formula	symmetry	system	method	remark	result
HfTi3Si2Ge2	Pmmm	-	r2SCAN	-	near-Fermi-level density of states (DOS, window half-width ≈ 0.2 eV) 0.508 states/eV per atom
ZrTlAlAs2	P-4m2	-	PBE	-	near-Fermi-level density of states (DOS, window half-width ≈ 0.2 eV) 0.772 states/eV per atom
SrB6	Pm-3m	in the unit cell of LaB6	PBEsol	-	average nearest-neighbor distance 1.865 Å; average distance from the Sr site to its 24 nearest neighbors 3.038 Å
NaMgF3	Cmcm	optimized starting from the Cmc2_1 phase	r2SCAN	-	S-wave velocity of the polycrystalline material 3.480 km/s; Debye temperature from elastic constants 520.0 K
ordered Ta0.8Nb0.2C	R-3m	-1% biaxial strain parallel to (0001)	PBE	-	near-Fermi-level density of states (DOS, window half-width ≈ 0.2 eV) 0.348 states/eV per atom; energy relative to the unstrained structure 4.369 meV atom⁻¹; mean in-plane stress σ∥ (positive = tensile) -6.261 GPa
In2GaAlN4	P21	+1.5% shear strain between [100] and [010]	HSE06	-	theoretical Eg^dir 1.912 eV
SnGeBi2Te5	P1	P1 chemical order, 56% hetero-pairs	HSE06	doubtful: it includes the strain energy of another functional's geometry	energy relative to the ordered Cm structure -1.068 meV atom⁻¹
RuNi	R-3m	-1.6% biaxial strain parallel to (0001)	PBE	-	theoretical band gap 0.00 eV